First-principles data

* wet chemical oxidation of the Si-Ge bond in SiGe (cluster model SiH₂(GeH₃)-GeH₃) by aqueous H₂SO₅, microsolvated by 3 additional waters, 1 M etchant with its components preassociated, oxidation in a single step: PBE0-D3(BJ)/SMD//B3LYP-D4 (remark: this method missed its lab check) Gibbs energy change ΔG for forming the prereaction complex from the separated reactants at 25 °C 30.9 kJ mol⁻¹, Gibbs energy of the transition state relative to the separated reactants (Si-O forms, Ge-O forms, Si-Ge breaks, O-O breaks and 2 H transfers, 25 °C) 114.3 kJ/mol, product-complex free energy at 25 °C, referenced to the free reactants -404.4 kJ mol⁻¹
* NZr [Fm3̄m], Alᵢ defect: r2SCAN net Bader charge of aluminum 2.41 e, μ(Al) 0.0 μB, relaxation volume ΔV_rel 17.0 Å³, shortest aluminum-nitrogen distance 1.86 angstrom, shortest aluminum-zirconium distance 2.40 angstrom